* α-aluminum oxide (R3̄c), V_Al, charge -2, spin 1/2, about C1 symmetry, nucleus: Al with 6 O at 1.83 to 1.95 Å, 1.87 Å from the atom with the most spin: PBEsol on HSE06 geometries (remark: the isotropic part lacks core polarization) ²⁷Al Fermi contact coupling A_iso -18.4 MHz, ²⁷Al anisotropic hyperfine constant b (A∥ = a + 2b) 0.87 MHz
* *MoOI₂ → *MoOI + *I over Mo(111): harmonic transition-state theory on r²SCAN+rVV10//rev-vdW-DF2 (remark: the same calculation in rev-vdW-DF2 missed its lab check on barriers) log10 kb (s⁻¹ per site, unit coverages) at 300 °C 8.7
* gaseous SiMeF⁻, doublet, anion of: fluoro(methyl)silicon: ωB97X-D3(BJ) zero point energy (ZPE) 1.012 eV, lowest harmonic vibrational wavenumber 161 cm-1, largest harmonic wavenumber 3080 cm-1
* beta-Si3N4 (P63/m), interstitial N, net spin 1 μB at charge -2 and 0 μB at charge -3, in a metastable form at charge -3: hybrid DFT (HSE06) (remark: one charge is never the lowest (negative U); such barriers missed their lab check, and real ones can be far lower) Eb,n (classical, CC diagram, q = -2 before capture) 0.02 eV, Marcus electron-capture barrier, q = -2 0.04 eV, Marcus barrier for hole capture in charge state -3 1.32 eV